DFT results

When the (010) surface of Y3Au2Ge4 [C2/m] (8.7 Å film) is calculated with PBEsol, the specific surface energy is 1.1 J/m^2.

When a (10-10)-oriented Sr2LaAg6 surface [P6/mmm, #191] (7.1 Å thick) is calculated with r2SCAN (remark: doubtful), the DOS within ~0.2 eV of E_F is 0.540 states/eV per atom.

When Au-site In in Ca2AuCu3Ge4 [P-4m2, #115] (1 in every 4 substituted) is calculated with PBEsol, the DOS within ~0.4 eV of E_F is 0.363 states/eV per atom.

We ran HSE06 on a (001)-oriented Mg3MoN3 surface [Cmcm, #63] (6.7 Å thick) and found that its calculated electronic band gap is 0.0 eV.

When a (100)-oriented BaAu3Si surface [I4mm, #107] (7.0 Å thick) is calculated with HSE06, the work function is 3.5 eV.

When the neutral O interstitial in Heusler ZrAu2In (32-atom simulation cell, with respect to the elemental phases) is calculated with r2SCAN+D3(BJ)-ATM, the E_f is -1.2 eV.

We ran HSE06 on wurtzstannite Cu2ZnSnS4 and found that its calculated energy of the lowest unoccupied state relative to the highest occupied state is 1.228 eV.

When Au-site Pd (14-fold site) in LaScAu4In2 [R-3m, #166] (1 in every 16 substituted) is calculated with r2SCAN, the a is 4.792 angstrom, the lattice parameter c is 25.77 angstrom, the average bond length at the dopant site (14 nearest neighbors) is 3.109 angstrom and the volume change per atom is -0.325 %.

When a (001)-oriented MoPt6Ni5 surface [Immm, #71] (5.7 Å thick) is calculated with r2SCAN (remark: doubtful), the magnetic moment per atom is 0.4 μB/atom.

When SrCaIn2Al2TeSe7 [P1, #1] is calculated with r2SCAN, the E_form is -1.3 eV/atom.

We ran PBEsol on GeCr2VS6 [R3, #146] and found that its E_form is -0.7 eV/atom.

When Sc-site Cd in rock-salt ScN [Fm-3m, #225] (1 in every 27 substituted) is calculated with r2SCAN+SOC, the substitution energy is 6.6 eV.

We ran HSE06 on Au substituting for Mo in MoAl5 [P6322] (1 in 8) and found that its substitution energy is 1.9 eV.

We ran r2SCAN on a (100)-oriented CsKPdH4 surface [I-4m2, #119] (12.1 Å thick) and found that its specific surface energy is 0.1 J/m^2.

When Ta4Ru2NiPdSn4 [I-4] is calculated with HSE06, the bulk modulus B is 177 GPa.

We ran r2SCAN+D3(BJ) on W3VS4Te4 [P3m1, #156] and found that its a is 3.341 angstrom and its lattice parameter c is 26.46 angstrom.

When Mo-site Nb (site 2 of 2) in Y3MoO6 [R-3, #148] (1 in every 4 substituted) is calculated with PBEsol, the calculated energy of the lowest unoccupied state relative to the highest occupied state is 0.000 eV.

We ran HSE06 on P substituting for O (site 4 of 4) in SnAl4O7 [Pmn21] (1 in 28) and found that its a is 12.75 angstrom, its length of lattice vector b is 5.237 angstrom, its lattice parameter c is 5.142 angstrom, its average bond length at the dopant site (3 nearest neighbors) is 2.287 angstrom and its volume change per atom is 4.150 %.

We ran HSE06 on As-site Se in InAlPAs [I212121, #24] (1 in every 10 substituted) and found that its calculated largest eigenvalue gap in the neighborhood of the Fermi level is 1.954 eV and its calculated energy of the lowest unoccupied state relative to the highest occupied state is 0.000 eV.

We ran r2SCAN on WPd5Cu4 [P4/mmm, #123] and found that its DOS within ~0.4 eV of E_F is 0.680 states/eV per atom.

We ran PBEsol on a neutral vacant Ba site (next to 4 Ba and 8 Sr) in ordered Ba2.5Sr2.5Mg [C2/m, #12] (36-atom simulation cell, with respect to the elemental phases) and found that its E_f is 1.0 eV.

When the (110) surface of Ta8Ru [I4/mmm] (20.7 Å film) is calculated with LDA (remark: doubtful: it includes the strain energy of another functional's geometry), the specific surface energy is 3.1 J/m^2.

We ran optB88-vdW on a 2D sheet of ordered Hf0.2Zr0.8Se2 [C2/m, #12] (1L) (remark: doubtful: it includes the strain energy of another functional's geometry) and found that its E_form is -1.3 eV/atom.

In the lab, undoped Zn2TiO4 (cubic inverse spinel, Fd-3m) shows an optical gap of 3.56 eV (direct Tauc plot, phase assigned within multiphase powder, diffuse reflectance Tauc plot). When O-site Se (next to 1 Ti and 3 Zn) in tetragonal Zn2TiO4 (1 in every 16 substituted) is calculated with r2SCAN, the calculated largest eigenvalue gap in the neighborhood of the Fermi level is 1.834 eV and the calculated energy of the lowest unoccupied state relative to the highest occupied state is 1.834 eV.